| Compound | Symmetry | Case | Method | Result |
|---|---|---|---|---|
| Sr₂TeSe₂ | I4/mmm | at 4 GPa | HSE | mean electron mass 0.32 m_e |
| MoMn₂B₄ | Immm | - | r²SCAN | net moment 0.61 μB/atom |
| Si₃As₄ | P4̄3m | -4.5% uniaxial strain along [111], other dimensions held | GW (G₀W₀@PBE) | calculated smallest direct gap 0.551 eV |
| LiNbIrTl | F-43m | - | vdW-DF-C09 | bulk modulus 166 GPa |